Computed values

| crystal | system | functional | remark | result |
|---|---|---|---|---|
| near-interfacial O_i defect in an a-HfO$_{2}$/a-SiO$_{2}$ stack | 1.3 Å deep in a-HfO$_{2}$ from interface 1, 3 Hf bonded in charge state +1, 1 Hf + 1 Si bonded in charge state -2 | HSE06 hybrid DFT | one site in one model; shallow levels aren't counted; includes a wider rearrangement of the stack; the defect moves or rebonds away from this site; its depth differs with its charge | stable defect charge at E$_{F}$ − E$_{V}$ = 0, with E$_{V}$ that of a-HfO$_{2}$ 1 e; stable defect charge for the Fermi level at the bottom of the conduction band of amorphous HfO$_{2}$ -2 e |
| In-Zn-O in the amorphous phase (In:Zn at. ratio 2:1) | In atom (bonded to 6 O; 3.82 Å from the defect) at an O vacancy (charge 0; the missing O was bonded to 2 In and 1 Zn; nearest metals In at 1.5 Å, In at 1.9 Å, Zn at 2.1 Å, Zn at 3.6 Å and In at 3.6 Å) | r2SCAN meta-GGA | not checked against measurements; a learned potential made the glass; includes a lasting rearrangement of the glass; with the core hole its sign may differ | initial-state ΔBE(In 1s) vs. the In mean in the defect-free film 0.40 eV; defect-induced initial-state shift in the In 1s binding energy of the same atom -0.07 eV |
| amorphous In-Ga-Zn oxide (In:Ga:Zn = 5:1:3) | O atom (neighbours Ga at 1.81 Å (which has 4 O), In at 2.10 Å (5 O), In at 2.16 Å (6 O)), defect-free, quenched sample 5, 1 eV broadening, energy scale calibrated to ZnO's measured peak | LAK with a full core hole on r²SCAN geometries | not checked against measurements; a learned potential made the glass | O K-edge XANES peak height (absolute cross section, peak 1 of 3) 0.91 Mb; X-ray absorption cross-section σ at the 2nd of 3 O K-edge peaks 0.81 Mb; O K-edge absorption cross section at the 3rd of 3 peaks 0.43 Mb |
| W(110) with O occupying threefold hollows at half-monolayer coverage, (2×1) | band of the rock of CH3 bonded to N (mixed with the antisymmetric N-C stretch of CH3 bonded to N; the 3rd highest in wavenumber of 3 such; 2 modes per cell) at the reacting site after the step SiMe3(NMe2) → SiMe3* + NMe2*, in-plane cell area of 1.1 nm² | DFT (PBEsol) | such values missed their lab check in r2SCAN+rVV10; the product may have lower forms | harmonic freq. (intensity-weighted avg.) 1068 cm-1 |
| bare tetragonal SrTiO3(001), SrO-ended | ordered monolayer of the phosphonic acid C10H6F17O3P (R-PO(OH)2 → RPO3H* + H*, R = 1H,1H,2H,2H-perfluorodecyl, H* on a surface anion), coverage 2.2 molecules nm⁻², 2 per surface cell | rev-vdW-DF2 | this kind of calculation missed its lab check; such changes were mostly too negative; protons moved, so the layer isn't quite the equation's product; includes a rearrangement of the surface | work function change upon coating (vacuum level shift, no band bending) 2.39 eV |
| 2H-phase WSe$_{2}$ (P63/mmc) with 6.25% substitution of Br for Se (dopant density 2.0×10²¹ cm⁻³) | layered bulk, neutral dopants in a periodic supercell, undoped r2SCAN+rVV10 lattice parameters, without SOC | LAK on r²SCAN+rVV10 geometries | not checked against measurements | doping-induced shift of the lowest majority-spin CBM sublevel -0.647 eV; percentage spectral weight in the lowest-lying majority-spin level of the split conduction band bottom 19 %; shift ΔE of the second-lowest CBM-derived majority-spin level upon doping -0.224 eV; percentage spectral weight of the second-lowest split CBM level, majority-spin channel 55 %; shift upon doping of the third-lowest split CB-edge level, spin-majority 0.210 eV; third-lowest split CB-edge level spectral weight, majority spin 14 % |
| ZnF$_{2}$ (110) with one ZnF$_{2}$ unit added | ligand transfer F* + SiCl2(CH3)2 → Cl* + SiFCl(CH3)2, which hands Cl to the added Zn atom (originally bonded to 5 F), surface area of 1.65 nm² per cell | HSE06-D3(BJ)//r²SCAN+rVV10 | not checked against measurements; the product has a lower form | ΔE$_{rxn}$ (separated reactants → separated products) -0.63 eV; reaction energy of the product desorption step 1.20 eV |
| the reaction CoCp(CO)2* → Co(cyclo[CCHCHCHCH])(CO)2* + H* on Si-terminated CoSi2(111) precovered with 2.7 N(CH3)2 per nm² | 1.49 nm² cell | harmonic transition-state theory on optB88-vdW//rev-vdW-DF2 | the same calculation in rev-vdW-DF2 missed its lab check on clean surfaces' barriers; may be too fast, as any rise to the separated fragments isn't counted | log10(k$_{1}$/s⁻¹), forward step, T = 200 °C -0.1; log10(k$_{1}$/s⁻¹), forward step, T = 300 °C 2.1; log10(k$_{1}$/s⁻¹), forward step, T = 400 °C 3.7; base-10 logarithm of the reaction probability per incident gas molecule at 300 °C, if not blocked by the layer -5.0 |
| gaseous AuCl2 | name: gold dichloride | CCSD(T)//ωB97X-D3(BJ) | - | EA_adiab 4.57 eV |
| clean α-Al$_{2}$O$_{3}$(0001) surface | C atom (bonded to 3 H and C; one of 8 alike) of intact adsorbed Ti(OiPr)4, at a coverage of 0.73/nm² | PBEsol ΔSCF on r²SCAN+rVV10 geometries | not checked against measurements | core-level C 1s binding-energy shift (relative to C bonded to 3 H and C in gaseous Ti(OiPr)4) -0.24 eV |
| wurtzite aluminum nitride | Zn at the Al position complexed with Zr at the Al position, most stable geometry for each charge state | HSE06 hybrid DFT | not checked against measurements | relaxation volume in charge state 0 12.0 Å^3; slope of the defect formation energy versus biaxial strain in the (001) plane (tensile positive) for charge state 0 -292 meV/%; strain sensitivity of the defect formation energy under [100] uniaxial tensile stress, signed minimum over orientations (q = 0) -105 meV/%; dE_f/dε for uniaxial stress ∥ [100] (ε > 0 in tension, q = 0, max. over orientations) -101 meV/% |
| O vacancy near the interface of SiO$_{2}$ on 4H-SiC, polar (0001)/(000-1) faces | 5.6 Å into the amorphous SiO2 from interface 2, the C face, (000-1), of 4H-SiC against SiO2, total charge 0, reaction: Si-Si + H2O → Si-OH + H-Si | HISS | one path at one site in one model; an end point may not be fully relaxed; not checked against measurements | forward reaction barrier 1.96 eV; reverse activation energy 3.31 eV; energy difference between final and initial states, E$_{f}$ − E$_{i}$ -1.35 eV |